Within HSE06 on r2SCAN geometries, an O atom (bonded to 2 In and 2 Ga; 3.20 Å from the defect) at interstitial H (charge +1; as a hydroxyl; nearest metals Ga at 2.5 Å, Ga at 2.6 Å, In at 2.8 Å, Ga at 2.8 Å and Ga at 2.8 Å) in amorphous In-Ga oxide (In:Ga = 1:5) (remark: such values missed their lab check; a learned potential made the glass; includes a lasting rearrangement of the glass) is found to have a quadrupole coupling C_Q of ¹⁷O of 2.00 MHz.

heavily doped AlSb (F-43m) with 3.12% substitution of Al by C ([C] = 5.4×10²⁰ cm⁻³) (neutral dopants in a periodic supercell, lattice constants fixed at the undoped r2SCAN+rVV10 values, without SOC) was studied in HSE06 on r2SCAN geometries (remark: not checked against measurements; one dopant per cell can't show mixed charge states), where its number of free carriers per dopant in the host's bands equals 0.00.

An O atom (bonded to 1 Si at 1.64 Å and 2 In at 2.13 to 2.34 Å; 2.8 Å from the defect's centre; 0.1 Å into the amorphous SiO2 from the interface) at an O vacancy with added NH (charge 0; 1.6 Å into the amorphous InGaZnO4 from the interface) in a stack of amorphous SiO₂ film on amorphous InGaZnO₄ was studied in PBEsol ΔSCF on HSE06 geometries (remark: atoms' shifts narrowly missed their lab check; one small model of the interface), where its core-level O 1s binding-energy shift (relative to the same atom without the defect) equals -0.24 eV, its initial-state part of the O 1s shift (relative to the same atom without the defect) equals -0.22 eV and its final-state (screening) part of the O 1s shift (relative to the same atom without the defect) equals -0.02 eV.

Within LAK on r2SCAN geometries, an In atom (bonded to 6 O; 3.72 Å from the defect) at an O vacancy holding one H (charge -1; as H on metal; the missing O was bonded to 1 In and 3 Zn; nearest metals Zn at 1.7 Å, In at 1.8 Å, Zn at 2.2 Å, Zn at 2.5 Å and Zn at 3.5 Å) in amorphous InGaZnO_x (In/Ga/Zn molar ratio 1/1/2) (remark: such values missed their lab check, which had only other elements; a learned potential made the glass; it may ionize in a larger cell; metals trap two of the electrons, and in HSE06 such forms are almost never as stable as charge +1) is found to have a quadrupole coupling C_Q of ¹¹⁵In of -325 MHz.